Simulation summary

monoclinic V2BaF7 in C2/c, monoclinic by r2SCAN -> volume 13.4 Å³ per atom
RbTlI2 in I41/amd by r2SCAN -> formation energy -1.24 eV per atom